Calculated properties

formula  symmetry  system  theory  remark  result
substrate-free HfO2 film 2 cation layers thick, cut parallel to the (-111) plane of the monoclinic P21/c crystal  -  in-plane lattice relaxed, with areas as cut, bare  one-shot HSE06 on r2SCAN+rVV10 orbitals and geometries  not checked against measurements; the k-mesh can miss a band edge  bulk-referenced electron affinity (average of the two surfaces) 2.22 eV
cubic Y2O3  Ia-3  vacancy of O next to a vacancy of Y, charge -1, on the Y site with 6 O at 2.25 to 2.33 Å, atom: Y with 6 O at 2.14 to 2.40 Å, 3.4 Å from the defect  PBEsol ΔSCF on r2SCAN geometries  such values missed their lab check, which had only other elements  Y 3d BE shift referenced to the same crystallographic site in the pristine host -0.71 eV; Y 3d XPS chemical shift vs. the mean of all yttrium sites in the defect-free crystal -0.63 eV
clean (2 × 1) Si(001) surface  -  band of the rock of SiH3 bonded to Ge (2 modes per cell) at the reacting site after the step SiH4(g) → SiH3* + H* (at neighbouring atoms of two dimers in one row (bare Ge and bare Ge)), 2.4 nm² cell  rev-vdW-DF2  the product may have lower forms  intensity-weighted centroid of the harmonic frequencies 489 cm-1
bare Co(0001) surface  -  F atom (in F5Mo; bonded to Mo) of the adsorbed product of the step MoF6 → MoF5* + F*, coverage 1.19 per nm²  PBEsol ΔSCF on r2SCAN+rVV10 geometries  its lab check passed, but had no case like this; the product may have lower forms  F 1s BE (vs. E_F, one-point calibration to experiment) 683.42 eV